Computed values

bare NiAl(110), Br atom (in Br3Si; bonded to Si; one of 2 alike) of reacted SiBr4 (split into Br3Si (on Al and Ni) and Br (on Al and Ni)), coverage 1.08 per nm² / r2SCAN ΔSCF on r2SCAN+rVV10 geometries (remark: not checked against measurements; other products may be lower) / Br 3d5/2 core-electron binding energy shift (ΔCEBE) relative to Br bound to Si in an isolated SiBr4 molecule once the adsorbate-free substrate's work function is added -2.46 eV / initial-state contribution to the bromine 3d5/2 chemical shift from bromine bonded to silicon in SiBr4 vapour, corrected by adding the adsorbate-free substrate's work function -0.33 eV / Br 3d5/2 BE shift due to final-state effects, referenced to Br bound to Si in SiBr4 vapor (WF of the adsorbate-free surface added to the BE) -2.13 eV